First-principles data

the gas-phase ligand-exchange reaction Si(CH₃)₄ + BH₃ → SiH(CH₃)₃ + BH₂CH₃ was studied in CCSD(T)//ωB97X-D3(BJ) (remark: not checked against measurements), where its heat of reaction ΔH at 298 K equals -6.7 kJ mol⁻¹.
A Ga atom (bonded to 4 O at 1.84 to 1.98 Å) in melt-quenched amorphous InGaZnO₄ (quench rate 3 K/ps) (no defects, quench #7) was studied in DFT-r2SCAN (remark: such values missed their lab check; a learned potential made the glass), where its NQCC C_Q for Ga-71 equals 15.3 MHz and its asymmetry η_Q of the quadrupole coupling tensor equals 0.76.
Within rev-vdW-DF2, the reaction Ru(tmm)(CO)3* → Ru(tmm)(CO)2* + CO* on Ru(0001) precovered with 1.9 tmm per nm² (1.59 nm² cell, tmm: trimethylenemethane) (remark: this method missed its lab check on clean surfaces' barriers) is found to have a forward activation barrier from the adsorbed reactant of 0.11 eV and a transition-state energy referenced to the vapor-phase reactant of -3.09 eV.
Within HISS, a Sb_N center in β-silicon nitride (P6₃/m) (N site in a shell of 3 Si, mean radius 1.74 Å, charge states -3 and -4 with net moments of 1 μB and 0 μB respectively) (remark: it has rearranged away from the named sites; one charge is never the lowest (negative U); an unsure charge correction; such values missed their lab check) is found to have an energy released on relaxing charge state -3 from the equilibrium geometry of charge state -4 to its own of 0.96 eV, a Huang–Rhys factor in charge state -3, starting from the geometry of charge state -4 of 38, an effective mode energy in charge state -3, one-dimensional -3/-4 configuration coordinate of 21 meV, an energy released on relaxing charge state -4 from the equilibrium geometry of charge state -3 to its own of 0.94 eV, a Huang–Rhys factor in charge state -4, starting from the geometry of charge state -3 of 34 and an effective mode energy in charge state -4, one-dimensional -3/-4 configuration coordinate of 23 meV.